{"compound": "K3Ag2MgF9", "space_group": "P4/mmm", "method": "r²SCAN", "DOS at the Fermi level [per eV per atom]": 0.21}
{"compound": "CaWB3", "space_group": "P21/m, no. 11", "method": "r²SCAN", "DOS at the Fermi level [per eV per atom]": 0.24}
{"compound": "BaCuSn2", "space_group": "Cmmm, no. 65", "method": "r²SCAN", "DOS at the Fermi level [per eV per atom]": 0.44}
{"compound": "La2SbO", "space_group": "P4/nmm", "method": "r²SCAN+rVV10", "DOS at the Fermi level [per eV per atom]": 0.53}
{"compound": "Sc4RhPdCu2", "space_group": "R-3m", "method": "r²SCAN", "DOS at the Fermi level [per eV per atom]": 0.58}
{"compound": "LaPd2Sn2", "space_group": "P21/m, no. 11", "method": "r²SCAN", "DOS at the Fermi level [per eV per atom]": 0.53}
{"compound": "NdCrB4", "space_group": "Pbam", "method": "r²SCAN", "DOS at the Fermi level [per eV per atom]": 0.055}
{"compound": "Ca6Bi2P", "space_group": "P21/c, no. 14", "method": "r²SCAN+rVV10", "DOS at the Fermi level [per eV per atom]": 0.13}